First-principles data

Compound, Case, Theory, Remark, Result
single hydrogen atom substituted into the platinum lattice 2.3 Å beneath the (111) face, "H sits at the side of the vacancy, whose formation is included", RPBE on rescaled rev-vdW-DF2 geometries, the same calculation in rev-vdW-DF2 missed its lab check on pure metals, "ΔE_sub for H replacing Pt, gas-phase ½ H2 and solid Pt references 0.27 eV; energy change on moving the impurity to this site from an equivalent site 4.6 Å below the surface -0.26 eV"
"hydroxylated monoclinic HfO2(-111), with 2.3 terminal OH and 2.3 bridging OH per nm²", "reaction O-H* + ZrI4 → O-ZrI3* + HI (first ligand exchange), 1.31 nm² cell", rev-vdW-DF2//r2SCAN+rVV10, r2SCAN+rVV10 missed its lab check on barriers; other bonds change too, "forward activation energy E_a (from the initial state) 1.04 eV; energy of the activated complex with the isolated reactants taken as zero -1.45 eV; E_a,rev from an intermediate 1.26 eV; overall energy barrier including desorption (largest rise from any state to a subsequent one) 1.21 eV"
a C vacancy near the interface of SiO2 on 4H-SiC(11-20), "0.7 Å into the 4H-SiC from interface 1, at a site bonded to 4 Si, Fermi level at the VBM of 4H-SiC, against graphite", HISS, one site in one model; includes a wider rearrangement of the stack; not converged with the cell's size; not checked against measurements, defect formation energy in charge state +2 -0.54 eV
the aqueous cleavage of the Ge-Si bond of Ge(SiH3)(OH)2-SiH3 (a cluster model of SiGe) by OH⁻, "2 further explicit waters, etchant at 1 mol/L, associative path", PBE0-D3(BJ)/SMD//B3LYP-D4, this method missed its lab check, "relative free energy of the product complex (PC) at 25 °C, with the sum of the isolated reactants set to zero -15.0 kJ mol⁻¹"
"Si2H6 adsorbed on the Cp-precovered, Co/Si-terminated CoSi(100) surface (1.9 Cp/nm²)", 1.56 nm² cell, rev-vdW-DF2, this method missed its lab check on clean surfaces; it may split as it lands, E_ads (negative if bound) -2.32 eV
Zn interstitial near the amorphous Al2O3/amorphous InGa3Zn2O8 interface, "0.7 Å into the amorphous InGa3Zn2O8 from interface 2, bonded to 4 O at charge +2, Fermi level at the VBM of amorphous InGa3Zn2O8, against hcp Zn", HSE, one site in one model; includes a wider rearrangement of the stack; a hybrid's energy for a metal is a doubtful reference; not checked against measurements, defect formation energy in charge state +2 -5.02 eV
"Sc/V co-substituted Pca2₁ HfO2 (Sc on 3.12% of cation sites, V on 3.12% of cation sites)", "stress-free, one quasi-random Hf30ScVO64 cell, single domain, axis 1 the long one and 3 along the polarization as counted from fluorite", r2SCAN+rVV10, not checked against measurements, stiffness coefficient C44 91 GPa; stiffness coefficient C55 87 GPa; stiffness coefficient C66 128 GPa
ferroelectric LiTaO3, Re_Ta, r²SCAN, the spin is unsure, μ_Re in the PAW sphere at defect charge state q = +1 0.75 μB; μ_Re in the PAW sphere at defect charge state q = 0 1.55 μB; μ_Re in the PAW sphere at defect charge state q = -1 2.36 μB; μ_Re in the PAW sphere at defect charge state q = -2 1.82 μB